Calculated properties

crystal & space group & system & method & result \\
\hline
LiTb4Ni & F-43m & (111) surface & RPBE & DFT-RPBE adsorption energy E_ads of H -1.02 eV \\
CdZnTe2 & P-4m2 & (112) surface & DFT (r2SCAN) & valence band maximum below the vacuum level 5.46 eV \\